1. ZnO (P63mc) with Y on 2.78% of the Zn sites (1.2×10²¹ cm⁻³), periodic array of neutral dopants, at the undoped r2SCAN lattice, no spin-orbit coupling: LAK on r²SCAN geometries (remark: not checked against measurements) dopant scattering strength for electrons 1.05 eV from the band edge at scattering vector 0.60 Å⁻¹, as rms matrix element times cell volume 30 eV Å³
2. beta-Ga$_{2}$O$_{3}$ (C2/m) containing 3.2×10²¹ fluorine atoms per cubic centimeter in place of 5.56% of its oxygen atoms, charge-neutral periodic doping, site bonded to 3 gallium atoms (1 tetrahedral), cell fixed to the undoped r2SCAN lattice, dopant site symmetry m, no spin-orbit interaction: LAK on r²SCAN geometries (remark: not checked against measurements; another form is close in energy, and other methods may prefer it) dopant scattering strength for electrons 1.74 eV from the band edge at scattering vector 0.87 Å⁻¹, as rms matrix element times cell volume 44 eV Å³
3. aluminum-doped R3m InGaZnO$_{4}$ with a dopant concentration of 3.1×10²¹ cm⁻³ (25% of the zinc sites), Ga/Zn layer-ordered crystal, periodic neutral dopants, pristine r2SCAN cell, no SOC: TASK on r²SCAN geometries (remark: not checked against measurements) dopant scattering strength for electrons 2.69 eV from the band edge at scattering vector 1.12 Å⁻¹, as rms matrix element times cell volume 7 eV Å³
4. Si-substituted SnO$_{2}$ (P42/mnm, 2.08% of the Sn sublattice, dopant concentration 5.7×10²⁰ cm⁻³), periodic neutral impurities, r2SCAN lattice of the undoped host, spin-orbit coupling neglected: r2SCAN (remark: not checked against measurements) dopant scattering strength for electrons 1.07 eV from the band edge at scattering vector 0.57 Å⁻¹, as rms matrix element times cell volume 43 eV Å³
5. calcium-doped R3m InGaZnO$_{4}$ with a dopant concentration of 1.4×10²¹ cm⁻³ (11.1% of the zinc sites), Ga/Zn layer-ordered crystal, periodic neutral dopants, pristine r2SCAN cell, no SOC: TASK on r²SCAN geometries (remark: not checked against measurements) dopant scattering strength for electrons 1.51 eV from the band edge at scattering vector 0.73 Å⁻¹, as rms matrix element times cell volume 30 eV Å³
6. C-substituted Si$_{3}$Ge (P-4m2, 0.694% of Si atoms replaced, dopant density 2.5×10²⁰ cm⁻³), ordered alloy, periodic array of neutral dopants, site beside 4 Si, at the undoped r2SCAN lattice, site symmetry -42m, no spin-orbit coupling: LAK on r²SCAN geometries (remark: not checked against measurements; another form is close in energy, and other methods may prefer it) dopant scattering strength for electrons 0.18 eV from the band edge at scattering vector 0.38 Å⁻¹, as rms matrix element times cell volume 33 eV Å³
7. 3C-SiC (F-43m) with As on 1.56% of the C sites (7.6×10²⁰ cm⁻³), periodic array of neutral dopants, at the undoped r2SCAN lattice, no spin-orbit coupling: TASK on r²SCAN geometries (remark: not checked against measurements) dopant scattering strength for electrons 0.00 eV from the band edge at scattering vector 1.44 Å⁻¹, as rms matrix element times cell volume 120 eV Å³
8. germanium-doped R3m InGaZnO$_{4}$ with a dopant concentration of 1.4×10²¹ cm⁻³ (11.1% of the indium sites), Ga/Zn layer-ordered crystal, periodic neutral dopants, pristine r2SCAN cell, no SOC: LAK on r²SCAN geometries (remark: not checked against measurements) dopant scattering strength for electrons 1.51 eV from the band edge at scattering vector 0.73 Å⁻¹, as rms matrix element times cell volume 14 eV Å³
9. GaN:S (P6₃mc) with [S] = 6.1×10²⁰ cm⁻³ (1.39% of N sites), periodic neutral impurities, r2SCAN lattice of the undoped host, spin-orbit coupling neglected: LAK on r²SCAN geometries (remark: not checked against measurements) dopant scattering strength for electrons 0.65 eV from the band edge at scattering vector 0.40 Å⁻¹, as rms matrix element times cell volume 69 eV Å³
10. 4H polytype of SiC (P6₃mc) with germanium substituted for 2.08% of its carbon atoms (1.0×10²¹ dopants per cm³), r2SCAN cell dimensions of the dopant-free crystal, periodic neutral dopants, k site 4-fold coordinated by Si, local point group 3m, spin-orbit effects excluded: LAK on r²SCAN geometries (remark: not checked against measurements; another form is close in energy, and other methods may prefer it) dopant scattering strength for electrons 0.00 eV from the band edge at scattering vector 1.18 Å⁻¹, as rms matrix element times cell volume 42 eV Å³
11. SiGe (F-43m) with Bi replacing 3.12% of the Si atoms (7.3×10²⁰ cm⁻³), non-SOC calculation, ordered alloy host at its undoped r2SCAN lattice constants, periodic neutral impurity array: HSE06 on r²SCAN geometries (remark: not checked against measurements) dopant scattering strength for electrons 0.04 eV from the band edge at scattering vector 0.57 Å⁻¹, as rms matrix element times cell volume 48 eV Å³
12. ZnO:Hf (P63mc, [Hf] = 1.2×10²¹ cm⁻³, 2.78% of Zn sites), periodic neutral impurities, r2SCAN lattice of the undoped host, spin-orbit coupling neglected: TASK on r²SCAN geometries (remark: not checked against measurements) dopant scattering strength for electrons 1.05 eV from the band edge at scattering vector 0.60 Å⁻¹, as rms matrix element times cell volume 31 eV Å³
13. GaN:S (P6₃mc) with [S] = 9.2×10²⁰ cm⁻³ (2.08% of N sites), periodic neutral impurities, r2SCAN lattice of the undoped host, spin-orbit coupling neglected: HSE06 on r²SCAN geometries (remark: not checked against measurements) dopant scattering strength for electrons 1.21 eV from the band edge at scattering vector 0.61 Å⁻¹, as rms matrix element times cell volume 44 eV Å³
14. 4H polytype of SiC (P6₃mc) with tin substituted for 2.78% of its carbon atoms (1.3×10²¹ dopants per cm³), ordered array of neutral impurities on hexagonal (h) sites, 4 nearest-neighbor Si, pure host's r2SCAN lattice, local symmetry 3m, spin-orbit coupling neglected: r2SCAN (remark: not checked against measurements; another form is close in energy, and other methods may prefer it) dopant scattering strength for electrons 0.40 eV from the band edge at scattering vector 0.79 Å⁻¹, as rms matrix element times cell volume 68 eV Å³
15. beta-Ga$_{2}$O$_{3}$ (C2/m) containing 3.2×10²¹ molybdenum atoms per cubic centimeter in place of 8.33% of its gallium atoms, periodically repeated neutral dopants, site with 6 O neighbors, r2SCAN lattice constants of the pristine host, no SOC: HSE06 on r²SCAN geometries (remark: not checked against measurements) dopant scattering strength for electrons 1.74 eV from the band edge at scattering vector 0.87 Å⁻¹, as rms matrix element times cell volume 23 eV Å³
16. GaN:Si (P63mc, [Si] = 1.2×10²¹ cm⁻³, 2.78% of Ga sites), periodic neutral impurities, r2SCAN lattice of the undoped host, spin-orbit coupling neglected: r2SCAN (remark: not checked against measurements) dopant scattering strength for electrons 1.21 eV from the band edge at scattering vector 0.61 Å⁻¹, as rms matrix element times cell volume 24 eV Å³
17. Sb-substituted SnO$_{2}$ (P42/mnm, 2.08% of the Sn sublattice, dopant concentration 5.7×10²⁰ cm⁻³), periodic neutral impurities, r2SCAN lattice of the undoped host, spin-orbit coupling neglected: r2SCAN (remark: not checked against measurements) dopant scattering strength for electrons 1.07 eV from the band edge at scattering vector 0.57 Å⁻¹, as rms matrix element times cell volume 110 eV Å³
18. ZnO:Zr (P6₃mc) with [Zr] = 5.9×10²⁰ cm⁻³ (1.39% of Zn sites), periodic neutral impurities, r2SCAN lattice of the undoped host, spin-orbit coupling neglected: TASK on r²SCAN geometries (remark: not checked against measurements) dopant scattering strength for electrons 0.54 eV from the band edge at scattering vector 0.40 Å⁻¹, as rms matrix element times cell volume 90 eV Å³
19. lanthanum-doped R3m InGaZnO$_{4}$ with a dopant concentration of 3.1×10²¹ cm⁻³ (25% of the indium sites), Ga/Zn layer-ordered crystal, periodic neutral dopants, pristine r2SCAN cell, no SOC: r2SCAN (remark: not checked against measurements) dopant scattering strength for electrons 2.69 eV from the band edge at scattering vector 1.12 Å⁻¹, as rms matrix element times cell volume 19 eV Å³
20. 4H-SiC (P63mc) with As on 1.56% of the Si sites (7.6×10²⁰ cm⁻³), periodic array of neutral dopants, site beside 4 C (quasi-cubic), at the undoped r2SCAN lattice, site symmetry 3m, no spin-orbit coupling: TASK on r²SCAN geometries (remark: not checked against measurements; another form is close in energy, and other methods may prefer it) dopant scattering strength for electrons 0.00 eV from the band edge at scattering vector 1.18 Å⁻¹, as rms matrix element times cell volume 28 eV Å³
21. Zr-substituted SnO$_{2}$ (P42/mnm, 3.12% of the Sn sublattice, dopant concentration 8.6×10²⁰ cm⁻³), periodic neutral impurities, r2SCAN lattice of the undoped host, spin-orbit coupling neglected: r2SCAN (remark: not checked against measurements) dopant scattering strength for electrons 1.28 eV from the band edge at scattering vector 0.66 Å⁻¹, as rms matrix element times cell volume 69 eV Å³
22. lutetium-doped R3m InGaZnO$_{4}$ with a dopant concentration of 3.1×10²¹ cm⁻³ (25% of the gallium sites), Ga/Zn layer-ordered crystal, periodic neutral dopants, pristine r2SCAN cell, no SOC: TASK on r²SCAN geometries (remark: not checked against measurements) dopant scattering strength for electrons 2.69 eV from the band edge at scattering vector 1.12 Å⁻¹, as rms matrix element times cell volume 66 eV Å³
23. ZnO (P63mc) with Br on 2.78% of the O sites (1.2×10²¹ cm⁻³), periodic array of neutral dopants, at the undoped r2SCAN lattice, no spin-orbit coupling: TASK on r²SCAN geometries (remark: not checked against measurements) dopant scattering strength for electrons 1.05 eV from the band edge at scattering vector 0.60 Å⁻¹, as rms matrix element times cell volume 72 eV Å³
24. Te-doped 3C-SiC (F-43m) with 3.7% of the C sites substituted (1.8×10²¹ cm⁻³), periodic neutral impurities, r2SCAN lattice of the undoped host, spin-orbit coupling neglected: HSE06 on r²SCAN geometries (remark: not checked against measurements) dopant scattering strength for electrons 0.89 eV from the band edge at scattering vector 0.96 Å⁻¹, as rms matrix element times cell volume 150 eV Å³